YGa3N4 (Cmc21) / r²SCAN / D_calc: 5.92 g/cm^3 / energy above the lowest-energy combination of other phases: 101 meV per atom / crystal binding energy relative to isolated atoms: 4.85 eV per atom